- TiAgTl2F6 (space group Fm-3m, cubic), (001) biaxial strain, ε = +0.5%: DFT (PBE) strain energy per atom -0.147 meV atom⁻¹, avg. in-plane stress (+ = tension) 0.165 GPa
- Sr2TiHfO6 (space group Amm2), +2% biaxial strain in the (001) plane, other dimensions held: DFT (PBE) average nearest-neighbor distance 2.097 angstrom, distance from strontium to the closest atom in its first coordination shell 2.657 angstrom, d_max from Sr to its first coordination shell 3.163 angstrom
- PtNi3 (space group Pm-3m, cubic), with the lattice vectors of Ni3Fe: WC magnetization M 0.5 μB/atom; vs experiment: unstrained PtNi3 (Cu3Au type (L1_2), ordered, Pm-3m): saturation moment per atom = 0.38 μB (annealed, ordered; extrapolated to 0 K)
- SnNCl (space group P3m1, trigonal), under uniaxial strain of -1% in the [1-100] direction: PBE+D3 V/N 19 A^3/atom